HISS gives V_O+2H near the interface of a-SiO2 on a-InGaZnO4 (model 2) (3.2 Å from interface 1 on the amorphous InGaZnO4 side) (remark: one site in one model; a metastable level in HSE06; the passivant doesn't stay bonded at the defect; includes a wider rearrangement of the stack; an unsure charge correction; the same calculation in HSE06 missed its lab check) an Et − Ev (+3/+2), a-InGaZnO4 of 2.48 eV.